According to PBEsol, Ge<sub>6</sub>PbSe<sub>6</sub>SnTe<sub>2</sub> in Pm, no. 6 has an energy of mixing ΔE<sub>mix</sub> (reference states: SnGe<sub>3</sub>Se<sub>3</sub>Te and PbGe<sub>3</sub>Se<sub>3</sub>Te, both in space group R3m) of 0.223 meV atom⁻¹.